At the r2SCAN meta-GGA level, Cu2 Pt3 Sr1(10-10) (space group P6/mmm) shows a vacuum work function of 2.98 eV.

According to r2SCAN meta-GGA, AlB2-type ThAl2(10-11) has a vacuum work function of 3.99 eV.

At the r2SCAN+rVV10 level, La2 Sc1 Si2(1 1 0) (space group P4/mbm) shows a vacuum work function of 2.90 eV.

According to r2SCAN+rVV10, the (210) surface of NbRhSi (space group Pnma) has a vacuum work function of 4.71 eV.

At the r2SCAN meta-GGA level, Te2 Tl1 Zr1(10-12) (space group P-3m1) shows a vacuum work function of 3.86 eV.

At the r2SCAN+rVV10 level, Bi1 O2 Zr2(0 0 1) (space group I4/mmm) shows a vacuum work function of 5.12 eV.

According to r2SCAN meta-GGA, Ge1 Sb6 Ti10(10-10) (space group P-31m) has a vacuum work function of 4.35 eV.

At the r2SCAN meta-GGA level, Si3 Ta2 V3(1 4 1) (space group Ibam) shows a vacuum work function of 4.26 eV.

According to r2SCAN meta-GGA, the (321) surface of BaIn (space group Pm-3m) has a vacuum work function of 2.81 eV.

According to r2SCAN meta-GGA, the (221) surface of Fe3Co5 (space group Cmmm) has a vacuum work function of 4.87 eV.

According to r2SCAN meta-GGA, In4 La9(1 2 1) (space group I4/m) has a vacuum work function of 2.65 eV.

At the r2SCAN meta-GGA level, Al2 Pd1 Zr1(1 7 0) (space group Cmcm) shows a vacuum work function of 4.25 eV.

According to r2SCAN meta-GGA, Ga1 Nb5 Sb2(1 1 0) (space group I4/mcm) has a vacuum work function of 4.29 eV.

At the r2SCAN meta-GGA level, Ni1 Pr1 Si2(1 1 0) (space group Cmcm) (without spin polarization) shows a vacuum work function of 2.90 eV.

At the r2SCAN meta-GGA level, Bi2 Li1 Ni1(10-12) (space group P-3m1) (without spin polarization) shows a vacuum work function of 4.00 eV.

According to r2SCAN meta-GGA, In1 N1 Ti1 Zr1(01-11) (space group P-3m1) has a vacuum work function of 3.89 eV.